{"compound": "Si₃N₄ (amorphous, surface NH₂: 4.3 nm⁻², surface NH: 4.3 nm⁻²)", "system": "etch step (*N)2(*NH)Si(NH2) + HF(g) → (*N)2(*NH)SiF + NH3(g) (HF replacing NH2, with a neighbouring group of the surface as the proton's relay), at the Si atom initially coordinated to four N atoms at 1.71, 1.71, 1.81 and 1.85 Å, breaking the 1.71 Å bond, 1.16 nm² supercell", "method": "transition-state theory on HSE06-D3(BJ)//r²SCAN+rVV10", "remark": "r2SCAN+rVV10 missed its lab check on barriers; its edge-sharing tetrahedra may be unusually reactive; one patch of a glass that a learned potential made; one site of one small amorphous model; other bonds change too; the surface is metastable, as it has a lower form", "log10 of the rate of crossing the barrier in s⁻¹ (from the gas at 1 Torr, per free site, 25 °C)": -7.6, "log10 of the rate of crossing the barrier in s⁻¹ (from the gas at 1 Torr, per free site, 250 °C)": -3.7, "log10 of the rate of crossing the barrier in s⁻¹ (from the gas at 1 Torr, per free site, 600 °C)": -1.7}
{"compound": "Si0.5Ge0.5(100)-(2×1), with one Cl on each dimer atom", "system": "etch step (*Ge)2SiCl2 + HCl(g) → (*Ge)SiCl3 + *GeH (HCl breaking the Si-Ge back bond; once the site has reacted with 1 HCl), at the Si that starts bonded to Cl at 2.05, Cl at 2.07, Ge at 2.40 and Ge at 2.41 Å, whose 2.41 Å bond breaks, 1.22 nm² cell", "method": "transition-state theory on RPBE//r²SCAN+rVV10", "remark": "r2SCAN+rVV10 missed its lab check on barriers; includes the strain of a crowded layer; one random arrangement of the alloy", "log10 of the rate of crossing the barrier in s⁻¹ (from the gas at 1 Torr, per free site, 25 °C)": -31.5, "log10 of the rate of crossing the barrier in s⁻¹ (from the gas at 1 Torr, per free site, 250 °C)": -17.0, "log10 of the rate of crossing the barrier in s⁻¹ (from the gas at 1 Torr, per free site, 600 °C)": -9.1}
{"compound": "Ge(100) (2×1) surface with two H per dimer, one on each dimer atom", "system": "reaction Ge-H* + HfCl4 → Ge-HfCl3* + HCl (ligand exchange on a hydrogen-ended surface), surface cell area 1.28 nm²", "method": "transition-state theory on rev-vdW-DF2//r²SCAN+rVV10", "remark": "not checked against measurements; the products lie above the transition state", "log10 of the rate of crossing the barrier in s⁻¹ (from the gas at 1 Torr, per free site, 100 °C)": -11.4, "log10 of the rate of crossing the barrier in s⁻¹ (from the gas at 1 Torr, per free site, 200 °C)": -8.6, "log10 of the rate of crossing the barrier in s⁻¹ (from the gas at 1 Torr, per free site, 300 °C)": -6.8, "log10 of the rate of crossing the barrier in s⁻¹ (from the gas at 1 Torr, per free site, 400 °C)": -5.5, "log10 of the rate constant of crossing the barrier in s⁻¹ (from the adsorbed state, 100 °C)": -5.3, "log10 of the rate constant of crossing the barrier in s⁻¹ (from the adsorbed state, 200 °C)": -1.4}
{"compound": "2×1-reconstructed Si(001), otherwise H-terminated", "system": "reaction SiCl4(g) → SiCl3* + Cl* (dissociative adsorption) at the two atoms of one dimer (bare Si and bare Si), surface cell area 2.36 nm²", "method": "transition-state theory on r²SCAN+rVV10", "remark": "this method missed its lab check on barriers", "log10 of the rate of crossing the barrier in s⁻¹ (from the gas at 1 Torr, per free site, 400 °C)": 1.2, "log10 of the rate of crossing the barrier in s⁻¹ (from the gas at 1 Torr, per free site, 600 °C)": 1.4, "log10 of the rate of crossing the barrier in s⁻¹ (from the gas at 1 Torr, per free site, 800 °C)": 1.5, "log10 of the rate of crossing the barrier in s⁻¹ (from the gas at 1 Torr, per free site, 1000 °C)": 1.6, "log10 of the rate constant of crossing the barrier in s⁻¹ (from the adsorbed state, 400 °C)": 9.5, "log10 of the rate constant of crossing the barrier in s⁻¹ (from the adsorbed state, 600 °C)": 10.1}
{"compound": "amorphous SiO₂ slab carrying 4.1 F atoms per nm² of surface", "system": "etch step (*O)SiF3 + ClF3(g) → *OClF2 + SiF4(g) (ClF3 breaking the last Si-O back bond; once the site has reacted with 1 HF), initial d(Si-F) = 1.56, 1.57, 1.57 Å and d(Si-O) = 1.61 Å at the reacting Si, 1.61 Å bond broken, cell area 1.45 nm²", "method": "transition-state theory on HSE06-D3(BJ)//r²SCAN+rVV10 with a ωB97M-V cluster correction", "remark": "r2SCAN+rVV10 missed its lab check on barriers; a lower path may exist; one patch of a glass that a learned potential made; one site of one small amorphous model; the surface is metastable, as it has a lower form", "log10 of the rate of crossing the barrier in s⁻¹ (from the gas at 1 Torr, per free site, 25 °C)": -8.1, "log10 of the rate of crossing the barrier in s⁻¹ (from the gas at 1 Torr, per free site, 250 °C)": -4.7, "log10 of the rate of crossing the barrier in s⁻¹ (from the gas at 1 Torr, per free site, 600 °C)": -2.6, "log10 of the rate constant of crossing the barrier in s⁻¹ (from the adsorbed state, 25 °C)": 0.6, "log10 of the rate constant of crossing the barrier in s⁻¹ (from the adsorbed state, 250 °C)": 4.9}
{"compound": "otherwise hydrogen-covered 4H-SiC(000-1)", "system": "reaction CH3Cl(g) → CH3* + Cl* (dissociative adsorption) at two neighbouring top atoms (bare C and bare C), surface cell area 0.98 nm²", "method": "transition-state theory on r²SCAN+rVV10", "remark": "this method missed its lab check on barriers; a higher saddle may lie on the way; a spin crossing wasn't calculated", "log10 of the rate of crossing the barrier in s⁻¹ (from the gas at 1 Torr, per free site, 1100 °C)": 0.0, "log10 of the rate of crossing the barrier in s⁻¹ (from the gas at 1 Torr, per free site, 1350 °C)": 0.6, "log10 of the rate of crossing the barrier in s⁻¹ (from the gas at 1 Torr, per free site, 1600 °C)": 1.0}
{"compound": "amorphous InGaZnO₄ surface with an OH density of 6.9 nm⁻²", "system": "reaction O-Zr(NMe2)3* + H2O → O-Zr(NMe2)2(OH)* + HNMe2 (co-reactant's ligand exchange; following O-H* + Zr(NMe2)4 → O-Zr(NMe2)3* + HNMe2; the grafted Zr is bonded to one O and one OH of the surface), surface cell area 1.16 nm²", "method": "transition-state theory on rev-vdW-DF2//r²SCAN+rVV10", "remark": "r2SCAN+rVV10 missed its lab check on barriers; a higher saddle may lie on the way; a lower path may exist; one patch of a glass that a learned potential made", "log10 of the rate of crossing the barrier in s⁻¹ (from the gas at 1 Torr, per free site, 300 °C)": 4.7, "log10 of the rate of crossing the barrier in s⁻¹ (from the gas at 1 Torr, per free site, 400 °C)": 4.3, "log10 of the rate constant of crossing the barrier in s⁻¹ (from the adsorbed state, 100 °C)": 3.3, "log10 of the rate constant of crossing the barrier in s⁻¹ (from the adsorbed state, 200 °C)": 5.4, "log10 of the rate constant of crossing the barrier in s⁻¹ (from the adsorbed state, 300 °C)": 6.7, "log10 of the rate constant of crossing the barrier in s⁻¹ (from the adsorbed state, 400 °C)": 7.7}
{"compound": "hydroxylated monoclinic HfO2(001), with 7.6 bridging OH per nm²", "system": "reaction O-H* + GaMe3 → O-GaMe2* + CH4 (first ligand exchange), 1.06 nm² cell", "method": "transition-state theory on rev-vdW-DF2//r²SCAN+rVV10", "remark": "r2SCAN+rVV10 missed its lab check on barriers", "log10 of the rate of crossing the barrier in s⁻¹ (from the gas at 1 Torr, per free site, 200 °C)": 4.3, "log10 of the rate of crossing the barrier in s⁻¹ (from the gas at 1 Torr, per free site, 300 °C)": 3.5, "log10 of the rate of crossing the barrier in s⁻¹ (from the gas at 1 Torr, per free site, 400 °C)": 3.0, "log10 of the rate constant of crossing the barrier in s⁻¹ (from the adsorbed state, 100 °C)": 7.1, "log10 of the rate constant of crossing the barrier in s⁻¹ (from the adsorbed state, 200 °C)": 8.3, "log10 of the rate constant of crossing the barrier in s⁻¹ (from the adsorbed state, 300 °C)": 9.2}